Computed values

## RuK<sub>2</sub>Cl<sub>4</sub>F<sub>2</sub> (C2/m)
r²SCAN results
DOS effective mass m<sub>d</sub>* of the conduction band: 22 m₀
effective density of states in the conduction band at room temperature: 2.6e+21 per cm³
separation between the lowest conduction band and the next one of the same spin: 0.00 eV
effective mass of a hole (m*<sub>h</sub>): 4.9 m₀
hole density-of-states effective mass: 11 m₀
300 K effective density of valence-band states N<sub>V</sub>: 9.6e+20 per cm³

## RhNi<sub>3</sub>Li<sub>2</sub>O<sub>8</sub> (C2/m)
r2SCAN+U results
DOS effective mass m<sub>d</sub>* of the conduction band: 2.2 m₀
effective density of states in the conduction band at room temperature: 8.1e+19 per cm³
separation between the lowest conduction band and the next one of the same spin: 0.37 eV
effective mass of a hole (m*<sub>h</sub>): 2.0 m₀
hole density-of-states effective mass: 2.7 m₀
300 K effective density of valence-band states N<sub>V</sub>: 1.1e+20 per cm³

## DyHoCF2 (P3m1)
r²SCAN results
DOS effective mass m<sub>d</sub>* of the conduction band: 1.4 m₀
effective density of states in the conduction band at room temperature: 3.9e+19 per cm³
spacing of the two lowest CBs: 3.05 eV
effective mass of a hole (m*<sub>h</sub>): 2.3 m₀
hole density-of-states effective mass: 8.0 m₀
300 K effective density of valence-band states N<sub>V</sub>: 5.7e+20 per cm³

## W<sub>2</sub>RuTe<sub>4</sub> (P1)
r2SCAN+rVV10 results
DOS effective mass m<sub>d</sub>* of the conduction band: 2.1 m₀
effective density of states in the conduction band at room temperature: 7.7e+19 per cm³
spacing of the two lowest CBs: 0.29 eV
effective mass of a hole (m*<sub>h</sub>): 0.93 m₀
hole density-of-states effective mass: 1.9 m₀
300 K effective density of valence-band states N<sub>V</sub>: 6.5e+19 per cm³

## AlGaCa<sub>2</sub>O<sub>5</sub> (Cmc2<sub>1</sub>)
r²SCAN results
DOS effective mass m<sub>d</sub>* of the conduction band: 0.40 m₀
effective density of states in the conduction band at room temperature: 6.3e+18 per cm³
spacing of the two lowest CBs: 0.98 eV
effective mass of a hole (m*<sub>h</sub>): 3.4 m₀
hole density-of-states effective mass: 7.2 m₀
300 K effective density of valence-band states N<sub>V</sub>: 4.8e+20 per cm³

## C9H21CuIN3 (P-1)
r2SCAN+rVV10 results
DOS effective mass m<sub>d</sub>* of the conduction band: 3.0 m₀
effective density of states in the conduction band at room temperature: 1.3e+20 per cm³
spacing of the two lowest CBs: 0.05 eV
effective mass of a hole (m*<sub>h</sub>): 45 m₀
hole density-of-states effective mass: 15 m₀
300 K effective density of valence-band states N<sub>V</sub>: 1.4e+21 per cm³

## W<sub>4</sub>LaNa<sub>5</sub>O<sub>16</sub> (I4<sub>1</sub>/a)
r²SCAN results
DOS effective mass m<sub>d</sub>* of the conduction band: 5.3 m₀
effective density of states in the conduction band at room temperature: 3e+20 per cm³
spacing of the two lowest CBs: 0.01 eV
effective mass of a hole (m*<sub>h</sub>): 13 m₀
hole density-of-states effective mass: 15 m₀
300 K effective density of valence-band states N<sub>V</sub>: 1.4e+21 per cm³

## VLiOF<sub>4</sub> (P2<sub>1</sub>/c)
r²SCAN results
DOS effective mass m<sub>d</sub>* of the conduction band: 34 m₀
effective density of states in the conduction band at room temperature: 4.9e+21 per cm³
spacing of the two lowest CBs: 0.00 eV
effective mass of a hole (m*<sub>h</sub>): 18 m₀
hole density-of-states effective mass: 20 m₀
300 K effective density of valence-band states N<sub>V</sub>: 2.2e+21 per cm³

## CaBi4Si3O13 (P63)
r²SCAN results
DOS effective mass m<sub>d</sub>* of the conduction band: 4.6 m₀
effective density of states in the conduction band at room temperature: 2.5e+20 per cm³
spacing of the two lowest CBs: 0.00 eV
effective mass of a hole (m*<sub>h</sub>): 2.3 m₀
hole density-of-states effective mass: 7.0 m₀
300 K effective density of valence-band states N<sub>V</sub>: 4.7e+20 per cm³

## MgGaRhO4 (Imma)
r²SCAN results
DOS effective mass m<sub>d</sub>* of the conduction band: 0.55 m₀
effective density of states in the conduction band at room temperature: 1e+19 per cm³
spacing of the two lowest CBs: 0.73 eV
effective mass of a hole (m*<sub>h</sub>): 1.9 m₀
hole density-of-states effective mass: 1.9 m₀
300 K effective density of valence-band states N<sub>V</sub>: 6.5e+19 per cm³

## columbite-type MgV2O6 (Pbcn)
r²SCAN results
DOS effective mass m<sub>d</sub>* of the conduction band: 7.1 m₀
effective density of states in the conduction band at room temperature: 4.8e+20 per cm³
spacing of the two lowest CBs: 0.00 eV
effective mass of a hole (m*<sub>h</sub>): 3.2 m₀
hole density-of-states effective mass: 4.1 m₀
300 K effective density of valence-band states N<sub>V</sub>: 2.1e+20 per cm³

## Rb2IrBr4F2 (I4/mmm)
r2SCAN+rVV10 results
DOS effective mass m<sub>d</sub>* of the conduction band: 5.1 m₀
effective density of states in the conduction band at room temperature: 2.9e+20 per cm³
separation between the lowest conduction band and the next one of the same spin: 1.39 eV
energy distance to the bottom of the conduction band of opposite spin: 1.23 eV
effective mass of a hole (m*<sub>h</sub>): 5.5 m₀
hole density-of-states effective mass: 3.4 m₀

## GdLaO<sub>2</sub>I<sub>2</sub> (P4mm)
r2SCAN+rVV10 results
DOS effective mass m<sub>d</sub>* of the conduction band: 17 m₀
effective density of states in the conduction band at room temperature: 1.8e+21 per cm³
separation between the lowest conduction band and the next one of the same spin: 0.02 eV
effective mass of a hole (m*<sub>h</sub>): 0.91 m₀
hole density-of-states effective mass: 4.6 m₀
300 K effective density of valence-band states N<sub>V</sub>: 2.5e+20 per cm³

## Sn<sub>2</sub>InCsF<sub>8</sub> (P-1)
r²SCAN results
DOS effective mass m<sub>d</sub>* of the conduction band: 1.1 m₀
effective density of states in the conduction band at room temperature: 2.8e+19 per cm³
spacing of the two lowest CBs: 0.97 eV
effective mass of a hole (m*<sub>h</sub>): 3.1 m₀
hole density-of-states effective mass: 6.1 m₀
300 K effective density of valence-band states N<sub>V</sub>: 3.8e+20 per cm³

## LiF<sub>3</sub> (R-3m)
r²SCAN results
DOS effective mass m<sub>d</sub>* of the conduction band: 3.4 m₀
effective density of states in the conduction band at room temperature: 1.5e+20 per cm³
effective mass of a hole (m*<sub>h</sub>): 4.6 m₀
hole density-of-states effective mass: 20 m₀
300 K effective density of valence-band states N<sub>V</sub>: 2.3e+21 per cm³
energy separation between the two highest valence bands: 0.00 eV

## ZnCd<sub>2</sub>AgF<sub>8</sub> (P-1)
r²SCAN results
DOS effective mass m<sub>d</sub>* of the conduction band: 15 m₀
effective density of states in the conduction band at room temperature: 1.4e+21 per cm³
separation between the lowest conduction band and the next one of the same spin: 2.06 eV
effective mass of a hole (m*<sub>h</sub>): 4.9 m₀
hole density-of-states effective mass: 9.0 m₀
300 K effective density of valence-band states N<sub>V</sub>: 6.8e+20 per cm³

## Na<sub>2</sub>FrBS<sub>3</sub> (Pmmn)
r2SCAN+rVV10 results
DOS effective mass m<sub>d</sub>* of the conduction band: 2.8 m₀
effective density of states in the conduction band at room temperature: 1.2e+20 per cm³
spacing of the two lowest CBs: 0.19 eV
effective mass of a hole (m*<sub>h</sub>): 1.4 m₀
hole density-of-states effective mass: 2.1 m₀
300 K effective density of valence-band states N<sub>V</sub>: 7.6e+19 per cm³

## AcRbSeS (R3m)
r2SCAN+rVV10 results
DOS effective mass m<sub>d</sub>* of the conduction band: 1.7 m₀
effective density of states in the conduction band at room temperature: 5.3e+19 per cm³
spacing of the two lowest CBs: 1.90 eV
effective mass of a hole (m*<sub>h</sub>): 2.3 m₀
hole density-of-states effective mass: 6.1 m₀
300 K effective density of valence-band states N<sub>V</sub>: 3.8e+20 per cm³

## K2Cd2TeO6 (C2/m)
r²SCAN results
DOS effective mass m<sub>d</sub>* of the conduction band: 0.40 m₀
effective density of states in the conduction band at room temperature: 6.3e+18 per cm³
spacing of the two lowest CBs: 3.32 eV
effective mass of a hole (m*<sub>h</sub>): 8.5 m₀
hole density-of-states effective mass: 14 m₀
300 K effective density of valence-band states N<sub>V</sub>: 1.3e+21 per cm³

## WHfBaN<sub>4</sub> (P2<sub>1</sub>/m)
r²SCAN results
DOS effective mass m<sub>d</sub>* of the conduction band: 3.1 m₀
effective density of states in the conduction band at room temperature: 1.4e+20 per cm³
spacing of the two lowest CBs: 0.11 eV
effective mass of a hole (m*<sub>h</sub>): 1.6 m₀
hole density-of-states effective mass: 5.1 m₀
300 K effective density of valence-band states N<sub>V</sub>: 2.9e+20 per cm³

## C<sub>30</sub>H<sub>40</sub>FeN<sub>2</sub>S<sub>6</sub> (P-1)
r2SCAN+rVV10 results
DOS effective mass m<sub>d</sub>* of the conduction band: 13 m₀
effective density of states in the conduction band at room temperature: 1.2e+21 per cm³
separation between the lowest conduction band and the next one of the same spin: 1.40 eV
energy distance to the bottom of the conduction band of opposite spin: 0.03 eV
effective mass of a hole (m*<sub>h</sub>): 22 m₀
hole density-of-states effective mass: 7.0 m₀

## Ti3TaO8 (P1)
r2SCAN+U results
DOS effective mass m<sub>d</sub>* of the conduction band: 13 m₀
effective density of states in the conduction band at room temperature: 1.1e+21 per cm³
separation between the lowest conduction band and the next one of the same spin: 0.01 eV
hole density-of-states effective mass: 25 m₀
300 K effective density of valence-band states N<sub>V</sub>: 3.1e+21 per cm³
splitting between the top valence band and the next same-spin band: 2.56 eV

## RbPo (Pbam)
r2SCAN+rVV10 results
DOS effective mass m<sub>d</sub>* of the conduction band: 1.5 m₀
effective density of states in the conduction band at room temperature: 4.5e+19 per cm³
spacing of the two lowest CBs: 0.00 eV
effective mass of a hole (m*<sub>h</sub>): 0.54 m₀
hole density-of-states effective mass: 0.63 m₀
300 K effective density of valence-band states N<sub>V</sub>: 1.3e+19 per cm³

## Ta<sub>2</sub>NiMg<sub>2</sub>O<sub>8</sub> (C2/c)
r2SCAN+U results
DOS effective mass m<sub>d</sub>* of the conduction band: 2.9 m₀
effective density of states in the conduction band at room temperature: 1.2e+20 per cm³
separation between the lowest conduction band and the next one of the same spin: 0.05 eV
energy distance to the bottom of the conduction band of opposite spin: 0.61 eV
effective mass of a hole (m*<sub>h</sub>): 3.5 m₀
hole density-of-states effective mass: 3.4 m₀

## RbRh(SO4)2 (C2/m)
r²SCAN results
DOS effective mass m<sub>d</sub>* of the conduction band: 7.5 m₀
effective density of states in the conduction band at room temperature: 5.1e+20 per cm³
spacing of the two lowest CBs: 0.41 eV
effective mass of a hole (m*<sub>h</sub>): 3.5 m₀
hole density-of-states effective mass: 10 m₀
300 K effective density of valence-band states N<sub>V</sub>: 8.2e+20 per cm³

## YTm<sub>2</sub>Tl<sub>3</sub>S<sub>6</sub> (C2/m)
r2SCAN+rVV10 results
DOS effective mass m<sub>d</sub>* of the conduction band: 1.9 m₀
effective density of states in the conduction band at room temperature: 6.7e+19 per cm³
spacing of the two lowest CBs: 0.28 eV
effective mass of a hole (m*<sub>h</sub>): 0.36 m₀
hole density-of-states effective mass: 0.42 m₀
300 K effective density of valence-band states N<sub>V</sub>: 6.7e+18 per cm³

## NpYCs<sub>2</sub>Se<sub>4</sub> (P2/m)
r2SCAN+rVV10 results
DOS effective mass m<sub>d</sub>* of the conduction band: 1.1 m₀
effective density of states in the conduction band at room temperature: 3e+19 per cm³
separation between the lowest conduction band and the next one of the same spin: 0.00 eV
effective mass of a hole (m*<sub>h</sub>): 0.99 m₀
hole density-of-states effective mass: 2.6 m₀
300 K effective density of valence-band states N<sub>V</sub>: 1.1e+20 per cm³

## SrAl2S4 (Cccm)
r²SCAN results
DOS effective mass m<sub>d</sub>* of the conduction band: 1.0 m₀
effective density of states in the conduction band at room temperature: 2.7e+19 per cm³
spacing of the two lowest CBs: 0.20 eV
effective mass of a hole (m*<sub>h</sub>): 1.1 m₀
hole density-of-states effective mass: 3.0 m₀
300 K effective density of valence-band states N<sub>V</sub>: 1.3e+20 per cm³

## BiPb<sub>2</sub>LiTe<sub>4</sub> (P2/m)
r2SCAN+rVV10 results
DOS effective mass m<sub>d</sub>* of the conduction band: 0.23 m₀
effective density of states in the conduction band at room temperature: 2.8e+18 per cm³
spacing of the two lowest CBs: 0.01 eV
effective mass of a hole (m*<sub>h</sub>): 0.50 m₀
hole density-of-states effective mass: 1.2 m₀
300 K effective density of valence-band states N<sub>V</sub>: 3.2e+19 per cm³

## YTeO<sub>4</sub>F (C2/m)
r²SCAN results
DOS effective mass m<sub>d</sub>* of the conduction band: 0.76 m₀
effective density of states in the conduction band at room temperature: 1.7e+19 per cm³
spacing of the two lowest CBs: 0.81 eV
effective mass of a hole (m*<sub>h</sub>): 13 m₀
hole density-of-states effective mass: 20 m₀
300 K effective density of valence-band states N<sub>V</sub>: 2.2e+21 per cm³

## C<sub>8</sub>HCsN<sub>4</sub>O<sub>2</sub> (P-1)
r2SCAN+rVV10 results
DOS effective mass m<sub>d</sub>* of the conduction band: 11 m₀
effective density of states in the conduction band at room temperature: 8.7e+20 per cm³
spacing of the two lowest CBs: 0.03 eV
effective mass of a hole (m*<sub>h</sub>): 3.1 m₀
hole density-of-states effective mass: 5.4 m₀
300 K effective density of valence-band states N<sub>V</sub>: 3.2e+20 per cm³

## tetragonal BiCoO3 (P4mm)
r2SCAN+U results
DOS effective mass m<sub>d</sub>* of the conduction band: 3.0 m₀
effective density of states in the conduction band at room temperature: 1.3e+20 per cm³
separation between the lowest conduction band and the next one of the same spin: 0.04 eV
effective mass of a hole (m*<sub>h</sub>): 1.3 m₀
hole density-of-states effective mass: 2.5 m₀
300 K effective density of valence-band states N<sub>V</sub>: 9.9e+19 per cm³